LiNa₂BiCl₆ (space group R3) / HLE16 (remark: doubtful) / conduction-band effective mass 2.94 mₑ
KNaZn₂Sb₂ (space group P3̄m1) / LDA (remark: doubtful: it relaxed to a cell whose proportions differ from the given one's by over 8%) / conduction-band effective mass 0.06 mₑ
RbAgTiF₆ (space group P312) / HSE (remark: doubtful) / conduction-band effective mass 4.06 mₑ
In2SnS5 (space group P1) / r²SCAN / conduction-band effective mass 0.30 mₑ